the reaction BH3* → BH2* + H* on Ru(0001); harmonic transition-state theory on optB88-vdW//rev-vdW-DF2 (remark: the same calculation in rev-vdW-DF2 missed its lab check on barriers); log10 kf(200 °C) in s⁻¹: 10.8; log10 kf(300 °C) in s⁻¹: 11.3; log10 kf(400 °C) in s⁻¹: 11.7; log₁₀(k_−1/s⁻¹), reverse step, per site with θ = 1 for each reacting adsorbate, T = 300 °C: 11.6; log10 of the probability of reaction per surface impingement from the gas at 300 °C: 0.0
the reaction H2O* → OH* + H* on Mo(110) precovered with 15.2 O per nm², 1.12 nm² cell; harmonic transition-state theory on rev-vdW-DF2 (remark: this method missed its lab check on clean surfaces' barriers; the surface itself rearranges; the barrier may be too high, as the path starts above the reactants' lowest state; the layer rearranges into a higher form than its reference, and a lower one may exist); log10 kf(200 °C) in s⁻¹: -29.2; log10 kf(300 °C) in s⁻¹: -21.9; log10 kf(400 °C) in s⁻¹: -16.9; log₁₀(k_−1/s⁻¹), reverse step, per site with θ = 1 for each reacting adsorbate, T = 300 °C: -13.9